Simulation summary

Formula & System & Method & Remark & log10 of the rate constant from the adsorbed state in s⁻¹ at 250 °C \\
\hline
amorphous SiO$_2$ film surface with an areal OH density of 4.1/nm² & reaction [C2H3O2]* + Ru(EtCp)(NC4H4) → EtCp* + [C2H3O2]Ru(NC4H4) (Ru(EtCp)(NC4H4) = (ethylcyclopentadienyl)(pyrrolyl)ruthenium) at a full inhibitor layer of acetic acid (bound by AcOH + OH* → C2H3O2* + H2O; 3.4 per nm²), A = 1.45 nm², P = 10 Pa & transition-state theory on HSE06-D3(BJ)//r2SCAN+rVV10 & not checked against measurements; a higher saddle may lie on the way; from a constrained structure, not a true saddle; one patch of a glass that a learned potential made; the slab has a lower form; with estimated vibrations & -15.8 \\
bare Ru(0001) slab & reaction Hf(OtBu)4 → C16H35HfO4* + H* (by C-H scission; Hf(OtBu)4 = tetrakis(tert-butoxo)hafnium) at a full inhibitor layer of acetylacetone (enol) (bound by Hacac → C5H7O2* + ½ H2; 2.5 per nm²), A = 1.57 nm², P = 10 Pa & transition-state theory on optB88-vdW//r2SCAN+rVV10 & not checked against measurements; the inhibitors move aside, over an unknown barrier; with estimated vibrations & -6.9 \\
amorphous Al$_2$O$_3$ film surface with an areal OH density of 7.2/nm² & reaction BuNH2 → C4H10N* + H* (by N-H scission; BuNH2 = butylamine), A = 1.11 nm², P = 10 Pa & transition-state theory on HSE06-D3(BJ)//r2SCAN+rVV10 & r2SCAN+rVV10 missed its lab check on sticking probabilities; one patch of a glass that a learned potential made; the slab has a lower form; with estimated vibrations & -0.1 \\
OH- and NH-terminated β-Si$_3$N$_4$(0001) (6.0 OH/nm², 6.0 NH/nm²) & reaction O-H* + Ru(EtCp)(dmpd) → O-Ru(dmpd)* + EtCpH (Ru(EtCp)(dmpd) = (2,4-dimethylpentadienyl)(ethylcyclopentadienyl)ruthenium), A = 1.50 nm², P = 10 Pa & transition-state theory on ωB97M-V//r2SCAN+rVV10 & r2SCAN+rVV10 missed its lab check on sticking probabilities; the slab has a lower form; with estimated vibrations & -6.7 \\